Compound  System  Method  Remark  Result
interstitial H in amorphous In-Si oxide (In:Si = 5:1)  155-atom sample no. 1, Fermi level at the conduction band minimum, against ½H2  HSE06 (relaxed in HSE06)  a learned potential made the glass; not checked against measurements; includes a lasting rearrangement of the glass  defect formation energy at the lowest-energy site (q = -1, OH beside two trapped electrons) 0.09 eV
interstitial H in amorphous In-Sn-Zn oxide (In:Sn:Zn = 1:1:1)  150-atom sample no. 6, Fermi level at the conduction band minimum, against ½H2  DFT (r2SCAN)  a learned potential made the glass; not checked against measurements; the trap may ionise in a larger cell  defect formation energy at the lowest-energy site (q = -1, OH beside two trapped electrons) 0.34 eV
H interstitial in 1:4:1 (In:Ga:Zn) amorphous In-Ga-Zn oxide  structure 8, 174 atoms per cell, EF = EC, μ = ½E(H2)  DD-PBE0  a learned potential made the glass; not checked against measurements  formation energy at the energetically preferred site for net charge -1, taking only the hydride form for the -1 state -0.12 eV
interstitial hydrogen in amorphous indium silicon oxide (In:Si = 14:1)  structure 5, 152 atoms per cell, EF = EC, μ = ½E(H2)  hybrid DFT (HSE06)  a learned potential made the glass; not checked against measurements  lowest defect formation energy over all sites, charge state +1 -1.68 eV; formation energy at the energetically preferred site for net charge -1, taking only the hydride form for the -1 state 1.28 eV
H interstitial in 1:1:2 (In:Ga:Zn) amorphous In-Ga-Zn oxide  structure 5, 162 atoms per cell, EF = EC, μ = ½E(H2)  HISS  a learned potential made the glass; not checked against measurements  defect formation energy at the lowest-energy site (q = -1, OH beside two trapped electrons) 0.41 eV
interstitial hydrogen in amorphous tin zinc oxide (Sn:Zn = 1:1)  structure 1, 155 atoms per cell, EF = EC, μ = ½E(H2)  hybrid DFT (HSE06)  a learned potential made the glass; not checked against measurements; includes a lasting rearrangement of the glass  defect formation energy at the lowest-energy site (q = -1, OH beside two trapped electrons) -0.37 eV
interstitial hydrogen in amorphous indium hafnium oxide (In:Hf = 5:1)  structure 1, 155 atoms per cell, EF = EC, μ = ½E(H2)  DD-PBE0  a learned potential made the glass; not checked against measurements  lowest defect formation energy over all sites, charge state +1 -0.85 eV; formation energy at the energetically preferred site for net charge -1, taking only the hydride form for the -1 state 0.71 eV; defect formation energy at the lowest-energy site (q = -1, OH beside two trapped electrons) -0.10 eV
interstitial hydrogen in amorphous indium magnesium oxide (In:Mg = 5:1)  structure 6, 145 atoms per cell, EF = EC, μ = ½E(H2)  DD-PBE0  a learned potential made the glass; not checked against measurements  lowest defect formation energy over all sites, charge state +1 -1.37 eV; formation energy at the energetically preferred site for net charge -1, taking only the hydride form for the -1 state 0.90 eV
H interstitial in 1:3:6 (In:Ga:Zn) amorphous In-Ga-Zn oxide  structure 3, 154 atoms per cell, EF = EC, μ = ½E(H2)  HSE06 (relaxed in HSE06)  a learned potential made the glass; not checked against measurements; includes a lasting rearrangement of the glass  defect formation energy at the lowest-energy site (q = -1, OH beside two trapped electrons) 0.42 eV
interstitial hydrogen in amorphous indium titanium oxide (In:Ti = 5:1)  structure 3, 155 atoms per cell, EF = EC, μ = ½E(H2)  hybrid DFT (HSE06)  a learned potential made the glass; not checked against measurements  lowest defect formation energy over all sites, charge state +1 -1.05 eV; formation energy at the energetically preferred site for net charge -1, taking only the hydride form for the -1 state 0.78 eV; defect formation energy at the lowest-energy site (q = -1, OH beside two trapped electrons) -0.06 eV
H interstitial in 1:1:1 (In:Ga:Mg) amorphous In-Ga-Mg oxide  structure 4, 154 atoms per cell, EF = EC, μ = ½E(H2)  DD-PBE0  a learned potential made the glass; not checked against measurements  lowest defect formation energy over all sites, charge state +1 -0.34 eV; formation energy at the energetically preferred site for net charge -1, taking only the hydride form for the -1 state -0.14 eV; defect formation energy at the lowest-energy site (q = -1, OH beside two trapped electrons) -0.75 eV